First-principles data

TaNb2MoCo2 (space group Fmm2) by r²SCAN => DOS within ~0.2 eV of E_F 0.879 states/eV per atom, isotropically averaged Drude plasma energy 3.046 eV, orientationally averaged ρλ figure of merit 14.90 10⁻¹⁶ Ω m²
Ta4Pd intermetallic (space group Fmmm, orthorhombic) by MS-PBEl => DOS within ~0.2 eV of E_F 1.028 states/eV per atom
Mg3Zr2 intermetallic (space group R-3m, rhombohedral), +1% (0001) biaxial strain by LDA (VWN) => DOS within ~0.2 eV of E_F 0.767 states/eV per atom
Nb4AuSiC2 (space group P-6m2, hexagonal) by vdW-DF3-opt2 => DOS within ~0.2 eV of E_F 0.557 states/eV per atom
TiNbTa4 intermetallic (space group F-43m, cubic), lattice parameters set to TiNbCr4 values by GGA-PBEsol => DOS within ~0.2 eV of E_F 0.828 states/eV per atom
NiAuIn intermetallic (space group Imma, orthorhombic), under uniaxial strain of +3% in the [010] direction by WC => DOS within ~0.2 eV of E_F 0.430 states/eV per atom
CsCl-type PdAl, +1.2% (001) biaxial strain by HISS => DOS within ~0.2 eV of E_F 0.245 states/eV per atom, average band velocity magnitude at E_F 13.42 10⁵ m/s
BaLaSi2Ge2 (space group P-3m1, trigonal), lattice parameters set to BaLaAl2Ge2 values by HSE => DOS within ~0.2 eV of E_F 0.439 states/eV per atom
AgCu2Sn intermetallic (space group I-4m2, tetragonal), lattice parameters set to AgCu2Al values by LDA => DOS within ~0.2 eV of E_F 0.226 states/eV per atom, average band velocity magnitude at E_F 10.97 10⁵ m/s
Ti3IrAgIn3 intermetallic (space group P-6, hexagonal) by vdW-DF-cx (remark: doubtful: the average over energy may be far from the value at the Fermi level itself, and can even change the other way) => DOS within ~0.2 eV of E_F 0.820 states/eV per atom
hafnium molybdenum nitride HfMo3N4 (space group Pm-3m, cubic), lattice parameters set to HfTi3N4 values by SOGGA => DOS within ~0.2 eV of E_F 0.675 states/eV per atom
LaPd4Zn intermetallic (space group Cmmm, orthorhombic), -3% (100) biaxial strain by HISS => DOS within ~0.2 eV of E_F 0.241 states/eV per atom, E(ε) − E(0) 21.76 meV atom⁻¹, average in-plane normal stress (+ tensile, − compressive) -6.546 GPa
ThCr2Si2-type BaNi2As2 by rSCAN => DOS within ~0.2 eV of E_F 0.705 states/eV per atom
WMoRu2 intermetallic (space group Pmmm, orthorhombic) by rev-vdW-DF2 => DOS within ~0.2 eV of E_F 1.070 states/eV per atom, average band velocity magnitude at E_F 4.858 10⁵ m/s
Sb3Se2 (space group R-3m, rhombohedral), -2.4% (0001) biaxial strain by HSE => DOS within ~0.2 eV of E_F 0.521 states/eV per atom, average in-plane normal stress (+ tensile, − compressive) -1.815 GPa
ScHfSnN (space group P-6m2) by r²SCAN => DOS within ~0.2 eV of E_F 0.333 states/eV per atom